shorted MIM capacitor with a wurtzite Al₀.₇₅Y₀.₂₅N(0001) dielectric and Ni(111) electrodes, d = 8 cation planes, chain-ordered alloy, fcc Ni electrode strained to the film, abrupt interfaces, one domain, interface at the tip of the polarization / r2SCAN+rVV10 (remark: not checked against measurements) / distance from the film's outermost cations to the electrode's first plane: 2.27 Å / buckling of the electrode's first plane: 0.53 Å / Bader charge of the nearer half of the electrode: -5.01 e/nm² / mean magnetic moment in the electrode's first plane: 0.60 μB / mean Bader charge of the film's outermost N: -2.23 e / greatest height of the film's N beyond its outermost cations: -0.15 Å
amorphous multicomponent oxide with In, Ga and Zn cations in a mole ratio of 4:1:1, O atom (bonded to 2 In and 2 Ga; 2.93 Å from the defect) at an O vacancy with one H 2.6 Å away (charge -1; as H on metal; the missing O was bonded to 3 In and 1 Zn; the metals nearest to the vacant site are Ga at 1.7 Å, In at 1.7 Å, In at 2.5 Å, In at 2.9 Å and Zn at 3.2 Å) / r2SCAN meta-GGA (remark: not checked against measurements; a learned potential made the glass; metals trap two of the electrons, and in HSE06 such forms are almost never as stable as charge +1; without the cell's charged background, about 0.2 eV higher per unit of positive charge; with the core hole its sign may differ) / initial-state O 1s binding-energy shift (relative to its element's mean in the defect-free film): 0.41 eV / initial-state O 1s binding-energy shift (relative to the same atom without the defect): -0.11 eV
α-cristobalite SiO2(101) with 2.4 OSiMe3 and 2.4 OH per nm², N atom (in a molecule with no bond to the surface; bonded to 2 C and Hf; one of 4 alike) of intact adsorbed Hf(NEtMe)4, coverage 0.61 per nm² / PBEsol ΔSCF on r2SCAN+rVV10 geometries (remark: not checked against measurements; one of several forms of this termination) / core-level N 1s binding-energy shift (relative to N bonded to 2 C and Hf in gaseous Hf(NEtMe)4): -0.67 eV
amorphous In-Ga-O with In:Ga = 1:5, O atom (neighbours Ga at 1.82 Å (which has 4 O), Ga at 1.89 Å (5 O), Ga at 1.97 Å (6 O)), quenched structure 7, no defects, broadening of 1 eV, energy axis shifted so the ZnO peak matches experiment / r2SCAN with half a core hole (remark: not checked against measurements; a learned potential made the glass) / peak cross-section of the O K-edge absorption (1st of 3 peaks): 0.89 Mb / peak cross-section of the O K-edge absorption (2nd of 3 peaks): 0.95 Mb / peak cross-section of the O K-edge absorption (3rd of 3 peaks): 1.06 Mb
amorphous In-Ga-Zn oxide (In:Ga:Zn = 2:3:1), O atom (neighbours In at 2.05 Å (which has 5 O), In at 2.16 Å (5 O), In at 2.17 Å (6 O)), defect-free, quenched sample 8, 1 eV broadening, energy scale calibrated to ZnO's measured peak / LAK with a full core hole on r2SCAN geometries (remark: such values missed their lab check; a learned potential made the glass) / onset of the O K-edge absorption (where the cross-section reaches 0.25 Mb): 531.10 eV / centroid of the O K-edge absorption (over 528 to 548 eV): 537.79 eV / peak energy of the O K-edge absorption (1st of 3 peaks): 532.7 eV / peak energy of the O K-edge absorption (2nd of 3 peaks): 537.1 eV / peak energy of the O K-edge absorption (3rd of 3 peaks): 538.4 eV
bare GaAs (110) substrate, Si atom (bonded to H and 3 N) of intact adsorbed SiH(NMe2)3, at a coverage of 0.74/nm² / HSE06 ΔSCF on r2SCAN+rVV10 geometries (remark: not checked against measurements) / core-level Si 2p3/2 binding-energy shift (relative to Si bonded to H and 3 N in gaseous SiH(NMe2)3): 0.57 eV
hydrogenated amorphous Si network (H₁₂Si₁₀₈) in which 10% of the atoms are H, reaction Si-Si + HCl → Si-Cl + H-Si of one molecule with one Si-Si bond, at one 2.43 Å bond picked for a low product, with the attacked Si bonded to 4 Si, and the leaving Si to 4 Si at angles of 62°, 91° and 119° to the bond / r2SCAN+rVV10 (remark: a learned potential made the glass; some cells of the glass have a lower form; the molecule falls apart with no barrier) / zero-point correction to the reaction energy (from the free gas and the empty glass): 0.07 eV
ZnS in F-43m, Cu_Zn at the S core of the 30° Shockley partial dislocation, Burgers vector 1/6⟨112⟩, line along ⟨110⟩, glide plane (111), core structure: glide set, unreconstructed, one defect per 15.2 Å of line / HSE06 on r2SCAN geometries (remark: the same calculation in r2SCAN missed its lab check in Si; only the best place tried, as it's hardly bound or is repelled; includes the potential of a charged line, which depends on the cell) / binding energy to the dislocation (positive if they attract, Fermi level at mid-gap, charge +1 at the core and -1 in the bulk): -0.01 eV
amorphous Ga-Zn-O with Ga:Zn = 1:2, Zn atom (neighbours O at 1.88 and 1.98 Å; H at 1.53 Å; nearest metal Zn at 3.15 Å; 1.53 Å from the defect) at an O vacancy with one H 2.4 Å away (charge -1; as H on metal; the missing O was bonded to 1 Ga and 3 Zn; the metals nearest to the vacant site are Zn at 1.6 Å, Ga at 1.8 Å, Zn at 2.0 Å, Zn at 2.5 Å and Zn at 3.5 Å) / r2SCAN ΔSCF (remark: not checked against measurements; a learned potential made the glass; metals trap two of the electrons, and in HSE06 such forms are almost never as stable as charge +1; without the cell's charged background, about 0.2 eV higher per unit of positive charge) / core-level Zn 2p binding-energy shift (relative to its element's mean in the defect-free film): 0.17 eV
acetylacetonate (acac) adlayer on Rh(100), 1.16 nm² cell, acac: acetylacetonate / optB88-vdW//rev-vdW-DF2 (remark: not checked against measurements) / mean formation energy per adsorbate (0.9 per nm², against CH4(g), H2O(g) and H2(g)): 3.61 eV / mean formation energy per adsorbate (1.7 per nm², against CH4(g), H2O(g) and H2(g)): 3.43 eV / mean formation energy per adsorbate (2.6 per nm², against CH4(g), H2O(g) and H2(g)): 3.71 eV / mean formation energy per adsorbate (3.4 per nm², against CH4(g), H2O(g) and H2(g)): 4.20 eV / mean formation energy per adsorbate (4.3 per nm², against CH4(g), H2O(g) and H2(g)): 4.52 eV
amorphous In-Zn oxide (In:Zn = 1:1), O atom (bonded to 2 In and 2 Zn; 2.54 Å from the defect) at an O vacancy holding one H (charge -1; as H on metal; the missing O was bonded to 1 In and 2 Zn; nearest metals Zn at 1.7 Å, In at 1.9 Å, Zn at 2.0 Å, Zn at 3.1 Å and Zn at 3.4 Å) / HSE06 on r2SCAN geometries (remark: such values missed their lab check; a learned potential made the glass; it may ionize in a larger cell; metals trap two of the electrons, and in HSE06 such forms are almost never as stable as charge +1) / quadrupole coupling C_Q of ¹⁷O: -1.07 MHz
uncoated AlN(10-10) substrate, ordered monolayer of the phosphonic acid C11H26NO3P (R-PO(OH)2 → RPO3H* + H*, R = 11-aminoundecyl, H* on a surface anion), coverage 4.32 molecules nm⁻², 2 per surface cell / rev-vdW-DF2 (remark: protons moved, so the layer isn't quite the equation's product; the molecules pull a cation off the surface, and may etch it) / number of gauche bonds in the tails: 0 per cell / mean number of bonds to the surface: 3 per molecule / mean bond length from the molecule's O to the surface's Al: 1.83 Å
few-layer MoS₂ (5 layers, stacking order AbA-BcB-AbA-BaB-AcA), stacking written from the bottom layer up, anion sites capitalized / rev-vdW-DF2 (remark: not checked against measurements; this method probably binds layers somewhat too strongly) / interlayer binding energy (per interface): 22.68 meV/Å²
bond scission in SiH₃CH₃* giving CH₃* and SiH₃* on the Si-terminated (110) facet of Mo₃Si bearing 8.9 Si adatoms per nm², 1.35 nm² of surface per periodic cell / harmonic transition-state theory on RPBE//rev-vdW-DF2 (remark: the surface itself rearranges) / log10 of the backward rate constant in s⁻¹ (300 °C, per site at unit coverages): -11.3 / log10 of the reaction probability per collision from the gas (300 °C): -20.5
missing O atom near the SiO₂-on-4H-SiC interface on the polar faces (model 3), 3.2 Å into the amorphous SiO₂ from interface 1, the Si face (0001) of 4H-SiC against SiO₂, site bonded to 2 Si / r2SCAN meta-GGA (remark: one site in one model; one charge is only metastable; the same calculation in HSE06 missed its lab check) / transition level above valence band of 4H-SiC (+2/0): -0.50 eV / transition level above valence band of 4H-SiC (+1/0): -1.13 eV / transition level above valence band of 4H-SiC (0/-1): 5.17 eV / transition level above valence band of 4H-SiC (0/-2): 4.18 eV / transition level above valence band of 4H-SiC (-1/-2): 3.19 eV
a (110) superlattice of perovskite BaTiO3 and BaSnO3, 1 and 1 cation planes in turn, stress-free / HSE06 on r2SCAN+rVV10 geometries (remark: not checked against measurements) / energy relative to 0.5 perovskite BaTiO3 + 0.5 perovskite BaSnO3: -18.2 meV per formula unit